[r2SCAN+rVV10] amorphous HfO2 with 6.7 OH per nm², reaction O-[C3H9Si]* + GaMe3 → O-GaMe2* + [C3H9Si]Me (GaMe3 = trimethylgallium) at a full inhibitor layer of (dimethylamino)trimethylsilane (bound by SiMe3(NMe2) + H* → SiC3H9* + C2H7N; 2.5 per nm²), 1.19 nm² cell (remark: one patch of a glass that a learned potential made): reacting Si-C distance at the transition state = 2.25 Å, reacting Ga-O distance at the transition state = 1.98 Å, reacting Si-O distance at the transition state = 1.93 Å, reacting Ga-C distance at the transition state = 2.13 Å
[r2SCAN+rVV10] methylated amorphous SiO2 (a model of SiOCH), with 2.8 Si-CH3 and 1.4 OH per nm², reaction O-[C3H9Si]* + Ir(MeCp)(chd) → O-Ir(chd)* + [C3H9Si]MeCp (Ir(MeCp)(chd) = (1,3-cyclohexadiene)(methylcyclopentadienyl)iridium) at a full inhibitor layer of (dimethylamino)trimethylsilane (bound by SiMe3(NMe2) + H* → SiC3H9* + C2H7N; 0.7 per nm²), 1.45 nm² cell (remark: one patch of a glass that a learned potential made; the slab may have a lower form): reacting Si-C distance at the transition state = 1.99 Å, reacting Ir-O distance at the transition state = 2.96 Å, reacting Si-O distance at the transition state = 2.30 Å, reacting Ir-C distance at the transition state (shortest of 5) = 2.17 Å, reacting Ir-C distance at the transition state (longest of 5) = 2.55 Å